shorted capacitor of tetragonal (P42/nmc) HfO2 (100) between RuAl(110) electrodes, 8 cation planes thick, clamped to the polar phase's lattice, pseudocubic indices, fourfold axis in the plane along the polar phase's long axis, CsCl-type RuAl strained to fit the film, abrupt single-domain model; PBEsol with a finer k-mesh on r2SCAN+rVV10 geometries (remark: not checked against measurements; the film's middle turned polar); energy relative to the same capacitor with the film in the polar phase: 20 meV per formula unit
shorted MIM capacitor with Pt(110) electrodes and a tetragonal (P42/nmc) ZrO2(100) dielectric, 8 cation planes thick, clamped to the polar phase's lattice, pseudocubic indices, fourfold axis in the plane along the polar phase's long axis, fcc Pt strained to fit the film, abrupt single-domain model; r2SCAN+rVV10 (remark: not checked against measurements; the electrode is strained by up to 5.3%; an electrode reconstructed; an electrode reconstructed in the reference capacitor); energy relative to the same capacitor with the film in the polar phase: 35 meV per formula unit; part of the energy relative to the polar capacitor that comes from the two interfaces and the field: 0.02 J m⁻²
HfO2(001) thin-film capacitor (monoclinic P21/c phase, Ru(0001) electrodes, short-circuited), 8 cation planes thick, clamped to the polar phase's lattice, twofold axis a along the polar phase's long axis, hcp Ru strained to fit the film, abrupt single-domain model; RPBE on r2SCAN+rVV10 geometries (remark: not checked against measurements; the electrode is strained by up to 6.4%); energy relative to the same capacitor with the film in the polar phase: -83 meV per formula unit; part of the energy relative to the polar capacitor that comes from the two interfaces and the field: -0.06 J m⁻²
short-circuited capacitor of tetragonal P42/nmc HfO2(100) with N-terminated TiN(111) electrodes, 8 cation planes thick, clamped to the polar phase's lattice, pseudocubic indices, fourfold axis in the plane along the polar phase's long axis, rock-salt TiN strained to fit the film, abrupt single-domain model; PBEsol on r2SCAN+rVV10 geometries (remark: not checked against measurements; an electrode reconstructed; an electrode reconstructed in the reference capacitor); energy relative to the same capacitor with the film in the polar phase: 113 meV per formula unit; part of the energy relative to the polar capacitor that comes from the two interfaces and the field: 0.29 J m⁻²